Formula & Space group & System & Method & Remark & ⁷³Ge isotropic HF parameter a [MHz] & ⁷³Ge dipolar hyperfine constant T (A∥ = a_iso + 2T) [MHz] \\
\hline
diamond-cubic Ge & No. 227 & (Bi_Ge + C_Ge) complex, at the measured lattice, charge 0, spin 1/2, about C3v symmetry, nucleus: Ge with 4 Ge at 2.45 to 2.46 Å, 5.88 Å from the atom with the most spin, mean of 3 alike & HSE06 & the isotropic part lacks core polarization & -7.42 & -0.40 \\